[HSE06 with spin–orbit coupling] LaTa7O19 [#188], conduction electrons: thermopower at 600 K for a doping level of 1e+18 cm⁻³ = -679 uV/K, thermopower at 600 K for a doping level of 1e+19 cm⁻³ = -481 uV/K, thermopower at 600 K for a doping level of 1e+20 cm⁻³ = -285 uV/K, thermopower at 600 K for a doping level of 1e+21 cm⁻³ = -103 uV/K
[HSE06 with spin–orbit coupling] BiTeO4 [C2], electrons: thermopower at 600 K for a doping level of 1e+18 cm⁻³ = -622 uV/K, thermopower at 600 K for a doping level of 1e+19 cm⁻³ = -425 uV/K, thermopower at 600 K for a doping level of 1e+20 cm⁻³ = -242 uV/K, thermopower at 600 K for a doping level of 1e+21 cm⁻³ = -102 uV/K
[HSE06 with spin–orbit coupling] MgCrO4 [C2/m], holes (remark: The holes are so heavy that they may hop rather than move in bands, which the calculation assumes): thermopower at 600 K for a doping level of 1e+18 cm⁻³ = 802 uV/K, thermopower at 600 K for a doping level of 1e+19 cm⁻³ = 603 uV/K, thermopower at 600 K for a doping level of 1e+20 cm⁻³ = 405 uV/K, thermopower at 600 K for a doping level of 1e+21 cm⁻³ = 203 uV/K
[HSE06 with spin–orbit coupling] MgZrPt2Sb2 [#122], p-type transport: thermopower at 600 K for a doping level of 1e+18 cm⁻³ = 437 uV/K, thermopower at 600 K for a doping level of 1e+19 cm⁻³ = 273 uV/K, thermopower at 600 K for a doping level of 1e+20 cm⁻³ = 140 uV/K